crystal & case & functional & remark & initial-state Si 2p binding-energy shift caused by the defect (one atom 3.9 Å from the defect's centre) [eV] & initial-state Si 2p binding-energy shift caused by the defect (one atom 4.0 Å from the defect's centre, the lower in value of 2 sorts there) [eV] & initial-state Si 2p binding-energy shift caused by the defect (one atom 4.0 Å from the defect's centre, the higher in value of 2 sorts there) [eV] & initial-state Si 2p binding-energy shift caused by the defect (one atom 4.1 Å from the defect's centre) [eV] & initial-state O 1s binding-energy shift caused by the defect (mean over 2 atoms 4.6 Å from the defect's centre) [eV] \\
\hline
Si(001) with an overlayer of SiO$_2$ & Si dangling bond (backed by three O) with added OH (charge 0; 2.6 Å into the amorphous SiO2 from the interface; nearest its centre are O at 0.5 Å, H at 1.0 Å and Si at 1.3 Å) in a stack & PBEsol on HSE06 geometries & atoms' shifts narrowly missed their lab check; one small model of the interface & 0.11 & -0.08 & 0.01 & -0.01 & 0.01 \\